First-principles data

crystal & system & method & remark & net growth per cycle of iridium at a deposition temperature of 100 °C [atoms/nm²] \\
\hline
thermal atomic layer deposition of iridium from [Ir(C$_{2}$H$_{4}$)$_{2}$(acac)] and H$_{2}$O on the Ir(111) surface & doses: 10 Pa for 2 s then 100 Pa for 10 s, with 5 s purges, acac: acetylacetonate & a mean-field microkinetic model on optB88-vdW//rev-vdW-DF2 (worse than guessing on published processes) & this model missed its lab check; the model has no sink for the precursor's carbon, so any that stays limits growth; no growth of Ir, with solid C favoured; that may be false, as this functional puts deposition too far uphill; not yet steady & 0.035 \\